With HSE, we obtain for Be2SeS [I-42d] a magnetic moment per atom of 0.00 μB/atom.
With HSE, we obtain for Na2MgSiO4 [Pc] a theoretical electronic band gap of 5.64 eV.